Simulation summary

Within transition-state theory on ωB97M-V//r²SCAN+rVV10, the reaction [C4H9O3P]H* + HfCp(NMe2)3 → [C4H9O3P]Hf(C5H5)(NMe2)2* + HNMe2 (HfCp(NMe2)3 = (cyclopentadienyl)tris(dimethylamido)hafnium) at a full inhibitor layer of butylphosphonic acid (bound by BuPO3H2 + OH* → PC4H10O3* + H2O; 3.4 per nm²) on a-SiO₂ (4.1 OH/nm²) (1.45 nm² cell, gas at 10 Pa) (remark: not checked against measurements; from a constrained structure, not a true saddle; one patch of a glass that a learned potential made; the slab has a lower form; the top may be a constrained point on the way into the layer; with estimated vibrations) is found to have a log10 of the net rate per site in s⁻¹, ignoring competing reactions (150 °C) of -0.2, a log10 of the net rate per site in s⁻¹, ignoring competing reactions (250 °C) of -1.1 and a log10 of the net rate per site in s⁻¹, ignoring competing reactions (350 °C) of -1.7.
Within transition-state theory on optB88-vdW//r²SCAN+rVV10, the reaction O-[C4H12NSi]* + Ru(EtCp)2 → O-Ru(EtCp)* + [C4H12NSi]EtCp (Ru(EtCp)2 = bis(ethylcyclopentadienyl)ruthenium) at a full inhibitor layer of bis(dimethylamino)dimethylsilane (bound by SiMe2(NMe2)2 + H* → SiC4H12N* + C2H7N; 1.7 per nm²) on amorphous HfO2 with 6.7 OH per nm² (1.19 nm² cell, gas at 10 Pa) (remark: not checked against measurements; from a constrained structure, not a true saddle; one patch of a glass that a learned potential made; the final products' energy is unknown; with estimated vibrations) is found to have a log10 of the net rate per site in s⁻¹, ignoring competing reactions (150 °C) of -51.6, a log10 of the net rate per site in s⁻¹, ignoring competing reactions (250 °C) of -42.1 and a log10 of the net rate per site in s⁻¹, ignoring competing reactions (350 °C) of -35.6.